monoclinic HfO2, C substitutional on Hf; DD-RSH-CAM (remark: a charge may not be stable; the carriers may be the host's own); transition level above valence band (+4/+3): 0.11 eV; transition level below conduction band (+4/+3): 6.68 eV